1. Pt₁₄VTa (space group P4/mmm), neutral platinum vacancy (Vac_Pt) (site 2 of 5), periodic cell with 32 atoms: optPBE-vdW electronic density of states near the Fermi level (within about 0.4 eV) 0.982 states/eV per atom
2. Au₆Si (space group P4/mmm), neutral nitrogen interstitial (Nᵢ), periodic cell with 28 atoms: r2SCAN electronic density of states near the Fermi level (within about 0.4 eV) 0.290 states/eV per atom
3. ordered IrIn₀.₅Ga₀.₅ (space group P4/mmm), lead at the gallium position (Pb_Ga), 1-in-8 replacement: PBEsol electronic density of states near the Fermi level (within about 0.4 eV) 0.330 states/eV per atom
4. Sn₂Al₃CoSc₃ (space group P31m), neutral tin on the scandium site (Sn_Sc), periodic cell with 27 atoms: BEEF-vdW electronic density of states near the Fermi level (within about 0.4 eV) 0.465 states/eV per atom
5. Mo₂WGe₃Si₃ (space group Cm), neutral germanium vacancy (V_Ge) (next to 3 Mo, 5 Si and 2 W), periodic cell with 27 atoms: HSE12s electronic density of states near the Fermi level (within about 0.4 eV) 0.331 states/eV per atom
6. Ga₄Pd₆Y (space group P-6m2): r2SCAN electronic density of states near the Fermi level (within about 0.4 eV) 0.388 states/eV per atom
7. CrPd2Au (space group P4/mmm), neutral Cr vacancy, 32-atom cell: BEEF-vdW electronic density of states near the Fermi level (within about 0.4 eV) 0.995 states/eV per atom, spin polarization near the Fermi level 54.18 %, net magnetic moment of the simulation cell (spin only) 24.6 Bohr magnetons, maximum local spin moment 3.441 Bohr magnetons
8. Ga₂Au₂Sb (space group P6₃/mmc): PBEsol electronic density of states near the Fermi level (within about 0.4 eV) 0.354 states/eV per atom
9. AuAg2GeSe4 (space group I-4), neutral Ag-on-Ge antisite, 32-atom cell: r2SCAN (remark: doubtful: the average over energy may be far from the value at the Fermi level itself, and can even change the other way) electronic density of states near the Fermi level (within about 0.4 eV) 0.537 states/eV per atom
10. HfCo₂Si₂ (space group Fmmm): optB88-vdW electronic density of states near the Fermi level (within about 0.4 eV) 0.558 states/eV per atom
11. Ni₃RhGe₄ (space group Pm): PBEsol electronic density of states near the Fermi level (within about 0.4 eV) 0.325 states/eV per atom
12. Fe₂Nb₂Sc₂SiGe₃ (space group Cm): v2-sregTM electronic density of states near the Fermi level (within about 0.4 eV) 0.708 states/eV per atom
13. V₈N (space group P4₂/mnm): HISS electronic density of states near the Fermi level (within about 0.4 eV) 0.696 states/eV per atom
14. TaS₂ (tantalum(IV) sulfide), nitrogen at the sulfur position (N_S) in a sheet, 4.17% N doping: MS-B86bl electronic density of states near the Fermi level (within about 0.4 eV) 0.313 states/eV per atom
15. C15 Cr₂Ta, tin at the tantalum position (Sn_Ta), 1-in-8 replacement: r2SCAN electronic density of states near the Fermi level (within about 0.4 eV) 0.816 states/eV per atom
16. Au2CuIn2Sn (space group P-4m2), Zn substituting for Cu, 1 in 4: HSE06 electronic density of states near the Fermi level (within about 0.4 eV) 0.309 states/eV per atom